DFT results

## amorphous HfO2 with 6.7 OH/nm², reaction O-H* + HfCl4 → O-HfCl3* + HCl at a full inhibitor layer of dichlorodimethylsilane (bound by SiMe2Cl2 + H* → SiC2H6Cl* + HCl; 3.3 per nm²), 1.19 nm² of surface per supercell
ωB97M-V//r2SCAN+rVV10 results
remark: not checked against measurements; one patch of a glass that a learned potential made
transition-state energy relative to the separated reactants: 1.17 eV
ΔE‡ (from the adsorbed state): 1.99 eV
shift of the transition-state energy by the inhibitor, inhibited less uninhibited surface, each at its best site: 2.78 eV
E(adsorbed products) − E(separated reactants): -0.15 eV
overall energy change of reaction from isolated reactants to isolated products: 0.10 eV